First-principles data

LaCu4Sb3 [P4/mmm, #123]; r²SCAN; unscreened plasma energy of free electrons 2.95 eV; least unscreened plasma energy over polarisations 2.86 eV; lowest plasmon 13.76 eV; sunlight absorbed by an opaque piece 45 %; daylight through a 10 nm film 20 %; width of hyperbolic range 0.00 eV
Ti2MnNiIr2Ga2 [P-4m2, #115]; r²SCAN; unscreened plasma energy of free electrons 2.32 eV; least unscreened plasma energy over polarisations 1.68 eV; lowest plasmon 16.67 eV; sunlight absorbed by an opaque piece 47 %; daylight through a 10 nm film 19 %; width of hyperbolic range 0.00 eV
YPt2Sn [P6_3/mmc, #194]; r²SCAN; unscreened plasma energy of free electrons 4.79 eV; least unscreened plasma energy over polarisations 3.13 eV; lowest plasmon 13.33 eV; plasmonic quality −ε1/ε2 at 633 nm 0.29; sunlight absorbed by an opaque piece 43 %; daylight through a 10 nm film 44 %
Sr2PdPt2 [Immm, #71]; r²SCAN; unscreened plasma energy of free electrons 3.35 eV; least unscreened plasma energy over polarisations 2.48 eV; sunlight absorbed by an opaque piece 51 %; daylight through a 10 nm film 41 %; width of hyperbolic range 0.00 eV; mean interband ε2 from 800 to 2500 nm 24
La2Au4GaSi3 [P-4m2, #115]; r²SCAN; unscreened plasma energy of free electrons 4.87 eV; least unscreened plasma energy over polarisations 3.81 eV; lowest plasmon 13.29 eV; sunlight absorbed by an opaque piece 44 %; daylight through a 10 nm film 23 %; width of hyperbolic range 0.00 eV
Zr3Co3Zn [Cmcm, #63]; r²SCAN; unscreened plasma energy of free electrons 3.26 eV; least unscreened plasma energy over polarisations 2.28 eV; lowest plasmon 15.59 eV; plasmonic quality −ε1/ε2 at 633 nm 0.02; sunlight absorbed by an opaque piece 39 %; daylight through a 10 nm film 16 %
Ag3Ga4 [C2/m]; r²SCAN; unscreened plasma energy of free electrons 6.11 eV; least unscreened plasma energy over polarisations 5.78 eV; lowest plasmon 11.95 eV; plasmonic quality −ε1/ε2 at 633 nm 0.70; sunlight absorbed by an opaque piece 23 %; daylight through a 10 nm film 13 %
Rb(NH3)2Se [C2/c, #15]; r2SCAN+rVV10; unscreened plasma energy of free electrons 2.56 eV; least unscreened plasma energy over polarisations 0.02 eV; lowest plasmon 2.11 eV; interband onset 2.52 eV; width of clear window above plasmon 0.41 eV; sunlight absorbed by an opaque piece 73 %
MgRh6Si4 [P-6m2, #187]; r²SCAN; unscreened plasma energy of free electrons 3.49 eV; least unscreened plasma energy over polarisations 3.33 eV; lowest plasmon 19.08 eV; sunlight absorbed by an opaque piece 48 %; daylight through a 10 nm film 26 %; width of hyperbolic range 0.00 eV
Mg3Pd3In [R-3m, #166]; r²SCAN; unscreened plasma energy of free electrons 5.60 eV; least unscreened plasma energy over polarisations 5.48 eV; plasmonic quality −ε1/ε2 at 633 nm 2.2; sunlight absorbed by an opaque piece 26 %; daylight through a 10 nm film 52 %; width of hyperbolic range 0.00 eV
Ca2NiGe3 [Fmmm, #69]; r²SCAN; unscreened plasma energy of free electrons 3.42 eV; least unscreened plasma energy over polarisations 2.36 eV; lowest plasmon 14.23 eV; sunlight absorbed by an opaque piece 55 %; daylight through a 10 nm film 33 %; width of hyperbolic range 0.00 eV
V2FePt [P4/mmm, #123]; r²SCAN; unscreened plasma energy of free electrons 4.50 eV; least unscreened plasma energy over polarisations 2.55 eV; lowest plasmon 11.63 eV; sunlight absorbed by an opaque piece 36 %; daylight through a 10 nm film 12 %; width of hyperbolic range 0.00 eV
NbCuIn2 [P4/mmm, #123]; r²SCAN; unscreened plasma energy of free electrons 4.27 eV; least unscreened plasma energy over polarisations 4.22 eV; lowest plasmon 13.69 eV; sunlight absorbed by an opaque piece 53 %; daylight through a 10 nm film 26 %; width of hyperbolic range 0.00 eV
Mg4AuGe [P4/mmm, #123]; r²SCAN; unscreened plasma energy of free electrons 5.14 eV; lowest plasmon 11.21 eV; plasmonic quality −ε1/ε2 at 633 nm 0.31; sunlight absorbed by an opaque piece 40 %; daylight through a 10 nm film 42 %; width of hyperbolic range 0.00 eV
MoPt2 [Cmcm]; r²SCAN; unscreened plasma energy of free electrons 4.19 eV; least unscreened plasma energy over polarisations 3.01 eV; sunlight absorbed by an opaque piece 37 %; daylight through a 10 nm film 8 %; width of hyperbolic range 0.00 eV; mean interband ε2 from 800 to 2500 nm 42
Ca2CoGa4Ge2 [I4/mmm, #139]; r²SCAN; unscreened plasma energy of free electrons 3.17 eV; least unscreened plasma energy over polarisations 1.45 eV; lowest plasmon 14.50 eV; sunlight absorbed by an opaque piece 47 %; daylight through a 10 nm film 24 %; width of hyperbolic range 0.00 eV
SrAuZn2Sn [I4mm, #107]; r²SCAN; unscreened plasma energy of free electrons 5.36 eV; least unscreened plasma energy over polarisations 4.99 eV; lowest plasmon 11.15 eV; sunlight absorbed by an opaque piece 41 %; daylight through a 10 nm film 19 %; width of hyperbolic range 0.00 eV
W2Ir3Ga [P4/mmm, #123]; r²SCAN; unscreened plasma energy of free electrons 5.99 eV; least unscreened plasma energy over polarisations 4.97 eV; sunlight absorbed by an opaque piece 40 %; daylight through a 10 nm film 15 %; width of hyperbolic range 0.00 eV; mean interband ε2 from 800 to 2500 nm 31
RbPt3 [Pmmn, #59]; r²SCAN; unscreened plasma energy of free electrons 4.44 eV; least unscreened plasma energy over polarisations 0.40 eV; lowest plasmon 6.90 eV; plasmonic quality −ε1/ε2 at 633 nm 0.98; sunlight absorbed by an opaque piece 43 %; daylight through a 10 nm film 43 %
Sc2TaRh3 [Cmmm, #65]; r²SCAN; unscreened plasma energy of free electrons 5.10 eV; least unscreened plasma energy over polarisations 4.28 eV; lowest plasmon 11.66 eV; plasmonic quality −ε1/ε2 at 633 nm 0.16; sunlight absorbed by an opaque piece 43 %; daylight through a 10 nm film 39 %
RuZn15 [P-6m2]; r²SCAN; unscreened plasma energy of free electrons 5.21 eV; lowest plasmon 13.91 eV; sunlight absorbed by an opaque piece 30 %; daylight through a 10 nm film 12 %; width of hyperbolic range 0.00 eV; mean interband ε2 from 800 to 2500 nm 53
SrCa2Sn9 [P4/mmm]; r²SCAN; unscreened plasma energy of free electrons 4.85 eV; lowest plasmon 13.13 eV; plasmonic quality −ε1/ε2 at 633 nm 1.6; sunlight absorbed by an opaque piece 17 %; daylight through a 10 nm film 19 %; width of hyperbolic range 0.00 eV
SrMg9Cu3 [C2/m]; r²SCAN; unscreened plasma energy of free electrons 4.88 eV; least unscreened plasma energy over polarisations 4.47 eV; lowest plasmon 10.90 eV; plasmonic quality −ε1/ε2 at 633 nm 1.4; sunlight absorbed by an opaque piece 20 %; daylight through a 10 nm film 28 %
Ca2Ag4InSn3 [P-4m2, #115]; r²SCAN; unscreened plasma energy of free electrons 4.99 eV; least unscreened plasma energy over polarisations 4.16 eV; lowest plasmon 11.18 eV; plasmonic quality −ε1/ε2 at 633 nm 0.67; sunlight absorbed by an opaque piece 36 %; daylight through a 10 nm film 39 %